DFT results

the reaction PtF6* → PtF5* + F* on Si-terminated PtSi(011) (axes b < a < c) precovered with 5.7 Cl per nm², 1.58 nm² cell | RPBE//rev-vdW-DF2 (remark: the surface itself rearranges; the layer rearranges into a higher form than its reference, and a lower one may exist; any barrier to entering the layer is left out; no saddle, as the path falls straight to the products; further bonds break past the saddle) | top of the proposed energy profile, with the gas-phase reactant as the zero of energy -2.52 eV
breakdown of Ru(CH2CHCHCH2)(CO)3* into Ru(CO)3* and CH2CHCHCH2* on an Ru(0001) surface carrying a preadsorbed H layer of 10.1 atoms per nm², lateral cell area: 1.59 nm² | RPBE//rev-vdW-DF2 (remark: the barrier may be too high, as the path starts above the reactants' lowest state; the search may have missed a lower arrangement of the layer; no saddle was found on the path) | top of the proposed energy profile, with the gas-phase reactant as the zero of energy -0.16 eV | shift in the gas-referenced energy maximum of the proposed path relative to the clean surface 1.15 eV